Computed values

With r2SCAN, we obtain for the (001) ScLa5 surface (No. 63) (remark: on the La2Sc side of (001), next to La and Sc) an energy of CH4's fragments side by side in r2SCAN of -1.26 eV.

With r2SCAN, we obtain for the (11-20) Ta3Sr11O18 surface (No. 147) (remark: on (11−20), C next to Sr, H to O) an energy of CH4's fragments side by side in r2SCAN of 0.47 eV.

Calculations on the (11-22) surface of Ca6RhCu5As6 (P-62m) with r2SCAN (remark: on the RhCu2As3 side of (11−22), next to Ca and Rh) yield an energy of CH4's fragments side by side in r2SCAN of -0.60 eV.

Calculations on the (11-21) InPtTh surface (No. 189) with r2SCAN (remark: on the ThPt side of (11−21), nearest to Pt and Th) yield an energy of CH4's fragments side by side in r2SCAN of -0.05 eV.

With r2SCAN, we obtain for the (10-11) OsRu3La2 surface (No. 166) (remark: on (10−11), next to La and Ru) an energy of CH4's fragments side by side in r2SCAN of -0.70 eV.

Calculations on the (110) RuNiY2 surface (No. 225) with r2SCAN (remark: on (110), C next to Ru and Y, H to Ni, Ru and Y) yield an energy of CH4's fragments side by side in r2SCAN of -1.08 eV.

Calculations on the (001) surface of Ir2Be2Zn (I4/mmm) with r2SCAN (remark: on (001), C next to Be, H to Ir) yield an energy of CH4's fragments side by side in r2SCAN of 0.86 eV.

With r2SCAN, we obtain for the (130) La2BaO4 surface (No. 63) (remark: on (130), C next to Ba and La, H to O) an energy of CH4's fragments side by side in r2SCAN of 0.56 eV.

Calculations on the (131) CoPrGe2 surface (No. 63) with r2SCAN (remark: on (131), nearest to Co) yield an energy of CH4's fragments side by side in r2SCAN of 0.00 eV.

With r2SCAN, we obtain for the (100) surface of Ba8SnO6 (I4/mmm) (remark: on (100), C next to Ba, H to O) an energy of CH4's fragments side by side in r2SCAN of 0.25 eV.